Within harmonic transition-state theory on rev-vdW-DF2, *OSiO → *SiO + *O on t-MoSi2(112) (tetragonal phase, Si-terminated) (remark: this method missed its lab check on barriers; the surface itself rearranges) is found to have a log10 of the forward rate coefficient in s⁻¹ at 200 °C of 1.6, a log10 of the forward rate coefficient in s⁻¹ at 300 °C of 3.7, a log10 of the forward rate coefficient in s⁻¹ at 400 °C of 5.1 and a log10 of the reverse reaction rate per site in s⁻¹ at unit coverages and 300 °C of 8.8. Within harmonic transition-state theory on rev-vdW-DF2, the reaction Ti(N(CH3)2)Cl2* → TiCl2* + N(CH3)2* on Si-terminated C54-TiSi2(111) (remark: this method missed its lab check on barriers) is found to have a log10 of the forward rate coefficient in s⁻¹ at 200 °C of 8.7, a log10 of the forward rate coefficient in s⁻¹ at 300 °C of 9.3, a log10 of the forward rate coefficient in s⁻¹ at 400 °C of 9.8 and a log10 of the reverse reaction rate per site in s⁻¹ at unit coverages and 300 °C of 10.1. AlH3* + ScCl3* → AlH3Cl* + ScCl2* on Al3Sc(111) (Al/Sc termination) was studied in harmonic transition-state theory on optB88-vdW//rev-vdW-DF2 (remark: the same calculation in rev-vdW-DF2 missed its lab check on barriers; the saddle is only one stage's, and another may be higher; DFT didn't follow the whole path), where its common logarithm of the rate constant of the forward reaction in s⁻¹ per site, at 200 °C and unit coverages equals 2.2, its common logarithm of the rate constant of the forward reaction in s⁻¹ per site, at 300 °C and unit coverages equals 4.3 and its common logarithm of the rate constant of the forward reaction in s⁻¹ per site, at 400 °C and unit coverages equals 5.7. Within harmonic transition-state theory on optB88-vdW//rev-vdW-DF2, the reaction cyclo[C(CHC)CH(O)CHCHCHCH]* → cyclo[C(CHC)CH(O)CCHCHCH]* + H* on Ru(10-15) (remark: the same calculation in rev-vdW-DF2 missed its lab check on barriers) is found to have a log10 of the forward rate coefficient in s⁻¹ at 200 °C of -2.1, a log10 of the forward rate coefficient in s⁻¹ at 300 °C of 0.6, a log10 of the forward rate coefficient in s⁻¹ at 400 °C of 2.5 and a log10 of the reverse reaction rate per site in s⁻¹ at unit coverages and 300 °C of 4.1. the decomposition of surface-bound CH3CH2CHCH2 to surface-bound CH3CHCHCH2 and hydrogen adatom on Mo(110) was studied in harmonic transition-state theory on r2SCAN+rVV10//rev-vdW-DF2 (remark: the same calculation in rev-vdW-DF2 missed its lab check on barriers), where its log10 of the forward rate coefficient in s⁻¹ at 200 °C equals 10.8, its log10 of the forward rate coefficient in s⁻¹ at 300 °C equals 11.3, its log10 of the forward rate coefficient in s⁻¹ at 400 °C equals 11.7, its log10 of the reverse reaction rate per site in s⁻¹ at unit coverages and 300 °C equals 4.6 and its log10 of the reaction probability per gas-surface collision at 300 °C equals 0.0. the reaction CH2CHCCH* → CHCHCCH* + H* on Rh(211) was studied in harmonic transition-state theory on optB88-vdW//rev-vdW-DF2 (remark: the same calculation in rev-vdW-DF2 missed its lab check on barriers), where its log10 of the forward rate coefficient in s⁻¹ at 200 °C equals 8.1, its log10 of the forward rate coefficient in s⁻¹ at 300 °C equals 9.0, its log10 of the forward rate coefficient in s⁻¹ at 400 °C equals 9.7, its log10 of the reverse reaction rate per site in s⁻¹ at unit coverages and 300 °C equals 7.9 and its log10 of the reaction probability per gas-surface collision at 300 °C equals 0.0. Within harmonic transition-state theory on rev-vdW-DF2, Al(CH3CH(CH2)CH3)2(ad) → Al(CH3CH(CH2)CH3)(ad) + CH3CH(CH2)CH3(ad) on NiAl(110) (Al/Ni-terminated) (remark: this method missed its lab check on barriers; the saddle has no imaginary mode on a rigid slab) is found to have a log10 of the forward rate coefficient in s⁻¹ at 200 °C of 6.7, a log10 of the forward rate coefficient in s⁻¹ at 300 °C of 7.6, a log10 of the forward rate coefficient in s⁻¹ at 400 °C of 8.2 and a log10 of the reverse reaction rate per site in s⁻¹ at unit coverages and 300 °C of 11.0. the reaction NbCp(CO)2* → Nb(CO)2* + (Cp)* on Si-terminated NbSi2(10-12) was studied in harmonic transition-state theory on rev-vdW-DF2 (remark: this method missed its lab check on barriers; a much lower path may exist; DFT didn't follow the whole path), where its log10 of the forward rate coefficient in s⁻¹ at 200 °C equals -8.6, its log10 of the forward rate coefficient in s⁻¹ at 300 °C equals -4.4, its log10 of the forward rate coefficient in s⁻¹ at 400 °C equals -1.4 and its log10 of the reverse reaction rate per site in s⁻¹ at unit coverages and 300 °C equals 2.3. Within harmonic transition-state theory on rev-vdW-DF2, the reaction CH3CHCH* → CH3CCH* + H* on N-terminated ε-TaN(10-11) (remark: this method missed its lab check on barriers) is found to have a log10 of the forward rate coefficient in s⁻¹ at 200 °C of 9.5, a log10 of the forward rate coefficient in s⁻¹ at 300 °C of 10.3, a log10 of the forward rate coefficient in s⁻¹ at 400 °C of 10.8 and a log10 of the reverse reaction rate per site in s⁻¹ at unit coverages and 300 °C of 2.0. the decomposition AlClI* → AlI* + Cl* over Al-terminated γ-TiAl(110) was studied in harmonic transition-state theory on optB88-vdW//rev-vdW-DF2 (remark: the same calculation in rev-vdW-DF2 missed its lab check on barriers), where its log10 of the forward rate coefficient in s⁻¹ at 200 °C equals 9.2, its log10 of the forward rate coefficient in s⁻¹ at 300 °C equals 9.8, its log10 of the forward rate coefficient in s⁻¹ at 400 °C equals 10.2 and its log10 of the reverse reaction rate per site in s⁻¹ at unit coverages and 300 °C equals 11.8. Within harmonic transition-state theory on r2SCAN+rVV10//rev-vdW-DF2, the reaction Ni(acac)* + O* → Ni* + CH3C(O)2CHC(CH3)O* on Ni(111) (acac: acetylacetonate) (remark: the same calculation in rev-vdW-DF2 missed its lab check on barriers; only an estimate, as no saddle converged) is found to have a common logarithm of the rate constant of the forward reaction in s⁻¹ per site, at 200 °C and unit coverages of -6.2, a common logarithm of the rate constant of the forward reaction in s⁻¹ per site, at 300 °C and unit coverages of -3.1, a common logarithm of the rate constant of the forward reaction in s⁻¹ per site, at 400 °C and unit coverages of -0.9 and a log10 of the reverse reaction rate per site in s⁻¹ at unit coverages and 300 °C of 8.0. the reaction Ir(EtCp)(chd)* + O* → Ir(cyclo[CH2CHCHCHCHCH])(EtCp)* + OH* on Ir(111) precovered with 7.4 O per nm² (1.61 nm² cell, chd: 1,3-cyclohexadiene) was studied in harmonic transition-state theory on r2SCAN+rVV10//rev-vdW-DF2 (remark: the same calculation in rev-vdW-DF2 missed its lab check on clean surfaces' barriers; includes a transfer of charge that depends on the cell, and is probably overstated; an adsorbed state may be short-lived; the barrier may be too high, as the path starts above the reactants' lowest state; may be too fast, as any rise to the separated fragments isn't counted), where its common logarithm of the rate constant of the forward reaction in s⁻¹ per site, at 200 °C and unit coverages equals 2.2, its common logarithm of the rate constant of the forward reaction in s⁻¹ per site, at 300 °C and unit coverages equals 4.0 and its common logarithm of the rate constant of the forward reaction in s⁻¹ per site, at 400 °C and unit coverages equals 5.3.